PBE0-D3(BJ)//ωB97X-D3(BJ) predicts that the gas-phase ion-pair formation e⁻ + Mo(NMe2)3 → Mo(NMe2)2⁺ + NMe2⁻ + e⁻ (remark: not checked against measurements) has a thermochemical reaction threshold ΔE(0 K) of 8.45 eV.
PBE0-D3(BJ)//ωB97X-D3(BJ) predicts that dissociative electron attachment to gas-phase IrH₂ yielding IrH⁻ + H (remark: not checked against measurements) has a thermochemical reaction threshold ΔE(0 K) of 1.80 eV.
B2GP-PLYP-D3(BJ)//ωB97X-D3(BJ) gives the gas-phase ion-pair formation e⁻ + SiMe2I → SiMeI⁺ + CH3⁻ + e⁻ (remark: not checked against measurements) a thermochemical reaction threshold ΔE(0 K) of 10.62 eV.
PBE0-D3(BJ)//ωB97X-D3(BJ) predicts that the gas-phase dissociative ionization e⁻ + ZrCpF2 → ZrCpF + F⁺ + 2 e⁻ (remark: not checked against measurements) has a thermochemical reaction threshold ΔE(0 K) of 23.95 eV.
PBE0-D3(BJ)//ωB97X-D3(BJ) gives the gas-phase dissociative electron attachment e⁻ + dmamp → (CH3)2NCH2C(CH3)2⁻ + O (parent molecule: 1-dimethylamino-2-methyl-2-propoxyl radical) (remark: not checked against measurements) a thermochemical reaction threshold ΔE(0 K) of 3.92 eV.
B2GP-PLYP-D3(BJ)//ωB97X-D3(BJ) gives dissociative electron attachment to gas-phase IrI₂ yielding IrI⁻ + I (remark: not checked against measurements; includes a large, rough spin-orbit shift; a ground state's spin is unsure) a thermochemical reaction threshold ΔE(0 K) of 0.87 eV.
CCSD(T)//ωB97X-D3(BJ) gives the gas-phase dissociative ionization e⁻ + AlMe2(SH) → AlMe2⁺ + SH + 2 e⁻ (remark: not checked against measurements) a thermochemical reaction threshold ΔE(0 K) of 10.39 eV.
PBE0-D3(BJ)//ωB97X-D3(BJ) gives the gas-phase EI fragmentation pathway NbF₅(NH₃) + e⁻ → [NbF₅]⁺ + NH₃ + 2e⁻ (remark: not checked against measurements) a thermochemical reaction threshold ΔE(0 K) of 14.28 eV.